Simulation summary

DFT-HSE06 predicts that orthorhombic ordered ZnS0.25Se0.75 (#25) has a ρ_calc of 4.933 g/cm^3, an average nearest-neighbour interatomic distance of 2.411 Å, an a-axis length of 3.983 Å, a b-axis length of 7.970 Å, a lattice parameter c of 5.626 Å and an average distance from the Zn site to its 4 nearest neighbors of 2.439 Å.
DFT-r2SCAN predicts that tetragonal TaAu6Ni (#123) has a ρ_calc of 17.62 g/cm^3, an average nearest-neighbour interatomic distance of 2.845 Å, an a-axis length of 4.096 Å, a lattice parameter c of 7.982 Å and an average distance from the Ta site to its 12 nearest neighbors of 2.892 Å.
DFT-r2SCAN gives rhombohedral Au3TeO3F3 (#146) a ρ_calc of 8.392 g/cm^3, an average nearest-neighbour interatomic distance of 2.042 Å, an a-axis length of 6.079 Å, a lattice parameter c of 15.27 Å and an average first-shell bond length around the Au site of 2.556 Å.
r2SCAN+D3(BJ) gives tetragonal C4H12F2CuN20 (#104) a ρ_calc of 2.106 g/cm^3, an average nearest-neighbour interatomic distance of 1.206 Å, an a-axis length of 9.222 Å, a lattice parameter c of 8.194 Å and an average first-shell bond length around the F site of 2.261 Å.
DFT-r2SCAN gives tetragonal ordered Sr0.8Ba0.2S (#139) a ρ_calc of 3.732 g/cm^3, an average nearest-neighbour interatomic distance of 3.016 Å, an a-axis length of 4.340 Å, a lattice parameter c of 30.62 Å and an average distance from the Ba site to its 6 nearest neighbors of 3.100 Å.
DFT-r2SCAN predicts that half-Heusler TiPdGe has a ρ_calc of 7.260 g/cm^3, an average nearest-neighbour interatomic distance of 2.564 Å, an a-axis length of 5.921 Å and a shortest interatomic distance involving Pd of 2.564 Å.
HSE06+D3 predicts that Si2H6O2S (Cmcm) has a ρ_calc of 1.376 g/cm^3, an average nearest-neighbour interatomic distance of 1.469 Å, a b-axis length of 9.440 Å, a lattice parameter c of 8.423 Å and an average distance from the Si site to its 3 nearest neighbors of 1.475 Å.
DFT-r2SCAN predicts that orthorhombic Nb3InN (#63) has a ρ_calc of 8.444 g/cm^3, an average nearest-neighbour interatomic distance of 2.298 Å, an a-axis length of 3.178 Å, a b-axis length of 11.43 Å, a lattice parameter c of 8.826 Å and an average distance from the In site to its 8 nearest neighbors of 2.920 Å.